DFT results

formula  space group  functional  remark  energy of mixing from Fr3TeSe and Fr3TeS in the P-6 structure [meV/atom]
Fr₆Te₂SeS  P3, #143  PET-MAD-S 1.6 (machine-learned potential)  doubtful  10.24